Computed values

crystal	symmetry	case	theory	result
Sc5GeSe5	C2/m	-	DFT (r2SCAN)	r2SCAN resistivity of a square wire of width 8 nm at 300 K, including any spin-orbit correction 46.5 μΩ cm; Drude momentum relaxation time of electrons at 300 K in r2SCAN, with any spin-orbit coupling correction included 21.7 fs; phonon-limited electrical resistivity at 77 K from the Ziman formula 3.25 μΩ cm; plasma frequency (r2SCAN, with any SOC correction) 2.82 eV; r2SCAN phonon-limited temperature coefficient of resistivity α at 300 K with any correction for spin-orbit coupling 0.382 % per K; resistivity anisotropy ρ_max/ρ_min (r2SCAN, with any spin-orbit correction) 1.27
Sc3Se4	Cmmm, No. 65	-	DFT (r2SCAN)	r2SCAN resistivity of a square wire of width 8 nm at 300 K, including any spin-orbit correction 48.1 μΩ cm; Drude momentum relaxation time of electrons at 300 K in r2SCAN, with any spin-orbit coupling correction included 14.8 fs; phonon contribution to the resistivity at 77 K from Ziman's formula with the r2SCAN functional and any spin-orbit coupling (SOC) correction 3.59 μΩ cm; plasma frequency (r2SCAN, with any SOC correction) 3.40 eV; r2SCAN phonon-limited temperature coefficient of resistivity α at 300 K with any correction for spin-orbit coupling 0.373 % per K; resistivity anisotropy ρ_max/ρ_min 1.12
Sc2InAl5	P4/mmm, No. 123	spin-orbit: if heavy	DFT (r2SCAN)	r2SCAN resistivity of a square wire of width 8 nm at 300 K, including any spin-orbit correction 27.4 μΩ cm; phonon-limited resistivity–density product at 300 K 32.3 μΩ cm g/cm³
AuCu3-type ScGa3	-	spin-orbit: if heavy	DFT (r2SCAN)	r2SCAN resistivity of a square wire of width 8 nm at 300 K, including any spin-orbit correction 25.3 μΩ cm